crystal & space group & case & method & remark & result \\
\hline
InGaZnO4 & P2/m & N on O's site next to a vacancy of O, with its cations ordered, on the O site with 2 Ga + 2 Zn neighbours at a mean 2.03 Å and the O site with 3 In + 1 Zn neighbours at a mean 2.12 Å, net spin 1 μB at charge +2 and 0 μB at charge +1, in a metastable form at charge +1 & DD-r²SCAN & the pair isn't bound at some charges; such values missed their lab check & vertical optical emission energy, conduction band to defect, charge +2 before capture 0.76 eV; vertical photoionisation energy for electron release from charge state +1 3.06 eV; vertical PL energy, valence band hole captured by the defect at q = +1 1.03 eV; E_opt (vertical), hole photoionization to the valence band from charge +2 3.32 eV \\
a-SiO2, surface OH number density = 4.1 per nm² & - & etch step (*O)3Si(OH) + H2O(g) → (*O)2Si(OH)2 + *OH (H2O breaking the Si-O back bond), at a site where one Si atom starts bonded to O at 1.60, O at 1.63, O at 1.64, O at 1.64 Å, 1.45 nm² cell & RPBE//r²SCAN+rVV10 & r2SCAN+rVV10 missed its lab check on barriers; a higher saddle may lie on the way; one patch of a glass that a learned potential made; one site of one small amorphous model; the surface is metastable, as it has a lower form & energy barrier from the adsorbed state 1.65 eV; apparent activation barrier relative to the separated reactants 1.41 eV; transition-state energy relative to the final state, ETS − EFS 2.01 eV \\